PBE0-D3(BJ) predicts that the gas-phase reaction BaI2 → BaI + I has a Ba-I bond length to the leaving ligand in the reactant of 3.110 Å, a cumulative Wiberg-Mayer bond order of the leaving ligand to the remaining fragment of 0.42, a relaxed bond stiffness (inverse compliance) of the bond being cleaved of 85 N/m, a Bader charge of the leaving ligand in the reactant of -0.77 e and a De to unrelaxed fragments of 387 kJ mol⁻¹.